Computed values

Experiment gives NiF2 (P42/mnm) a density of 4.815 g/cm³ (rutile, 300 K, X-ray density). With r2SCAN+U, we obtain for rutile-type nickel fluoride a density of 4.81 g/cm³ and an energy above competing phases of -665 meV/atom.
With r2SCAN+rVV10, we obtain for CdGePbS4 (I-4) (remark: without LO-TO splitting) a highest zone-center phonon frequency of 390 cm⁻¹.
With DFT-PBEsol, we obtain for Be3Cl13Li4Na3 (P63) a least principal strain coefficient in a field along the polar axis of -3.8 pC/N, a largest coupling of a shear thickness vibration of 3.0 %, a largest transverse coefficient e31,f of a clamped film of 0.18 C/m² and a largest harvesting figure e31,f²/ε of 0.7 GPa.
Calculations on zinc orthoborate (P-1) with DFT-r2SCAN yield a net magnetic moment of 0.00 μB per atom.
With DFT-r2SCAN, we obtain for Nb3S2Ti2 (I4/mmm) a density of 6.03 g/cm³, an energy above competing phases of 66 meV/atom, a cohesive energy of 5.82 eV/atom and a states at Fermi level of 0.62 per eV per atom.
As measured, TiO2 (tetragonal) has a static permittivity of 100 (at 1 MHz). With DFT-r2SCAN, we obtain for TiO2-II (Pbcn) a static dielectric constant of 64.8.
Calculations on tantalum oxynitride (Pca21) with DFT-r2SCAN yield a formation energy of -2.12 eV per atom.
Calculations on Cs2PbHgBr6 (Fm-3m) with r2SCAN+rVV10 yield a density-of-states mass of the electrons of 0.59 mₑ, an electron mass in the lightest direction of 0.24 mₑ, an electron mass in the heaviest direction of 0.24 mₑ, an electrons' distance to the next band at their edge of 3.84 eV, a density-of-states mass of the holes of 1.43 mₑ and a hole mass in the lightest direction of 0.45 mₑ.